First-principles data

[hybrid DFT (HSE06)] YFeIn (C2/m) (remark: doubtful: it relaxed to a cell whose proportions differ from the given one's by over 8%): cell volume per atom = 23 Å3/atom
[DFT-PBEsol] Nb16CuPt (Cmmm), +2.4% biaxial strain in the (010) plane: cell volume per atom = 17 Å3/atom